Computed values

crystal, case, functional, remark, isotropic ⁹¹Zr hyperfine coupling a [MHz]
monoclinic ZrO2, "substitutional F impurity at the O site neighboring a substitutional F impurity at the O site, charge +1, spin 1/2, on the O site with 3 Zr at a mean 2.09 Å and the O site with 3 Zr at a mean 2.09 Å, about C1 symmetry, nucleus: Zr with 7 O at 2.07 to 2.30 Å, 3.33 Å from the atom with the most spin", r2SCAN on HSE06 geometries, "hardly checked against measurements for such a metal; much of the isotropic part may be the PAW potential's error; the isotropic part is numerically unsure by about 3 MHz; the orbital term is left out, and may be large; the isotropic part lacks core polarization; in a test radical the isotropic part was over 25% off the all-electron value", 10.4